Calculated properties

Within rev-vdW-DF2, the band of the Ru-O stretch of O bonded to Mo and Ru (mixed with the Mo-Cl stretch of Cl bonded to Mo; the higher in wavenumber of 2 such; one mode per cell) at the reacting site before the step MoO2Cl* → MoO2* + Cl* (earlier: MoO2Cl2 dissociates at its bond to Cl) on clean (0001) surface of ruthenium (1.0 nm² cell) (remark: not checked against measurements) is found to have an IR intensity per cell with the field normal to the surface of 22 km/mol.
the acid hydrolysis of the Si–Si bond in the silicon cluster model SiH(SiH$_{3}$)F-SiH$_{3}$ by H$_{3}$O⁺ in aqueous solution (3 further explicit waters, etchant at 1 mol/L, associative path) was studied in ωB97M-V/SMD//B3LYP-D4 (remark: this method missed its lab check; the change with temperature is unreliable; probably too high, as the hydronium must stay beside the bond), where its ΔG‡(80 °C, largest rise from reactants or any earlier minimum) equals 169.5 kJ mol⁻¹, its log10 of the pseudo-first-order Eyring rate constant per bond in s⁻¹ at 80 °C and 1 mol/L etchant equals -12.2, its ΔG‡(160 °C, largest rise from reactants or any earlier minimum) equals 186.3 kJ mol⁻¹ and its log10 of the pseudo-first-order Eyring rate constant per bond in s⁻¹ at 160 °C and 1 mol/L etchant equals -9.5.